1. Fe9Al2Ga (C2/m), C2/m order: PBEsol formation enthalpy -0.2 eV per atom
2. Cd5Pb3S7Te (Cm): M11 onset of the high-absorption region (α ≥ 10/μm) 7.047 eV, power reflection coefficient at 589 nm 11.93 %, n at 589 nm 2.055, imaginary part of the refractive index at 589 nm 0.000, n at 193 nm 2.592, imaginary part of the refractive index at 193 nm 0.000
3. VMoCr2C2 (Pm): rMS-RPBEl formation enthalpy -0.1 eV per atom
4. CBr2Te4 (Pna21): r²SCAN+rVV10 formation enthalpy 0.1 eV per atom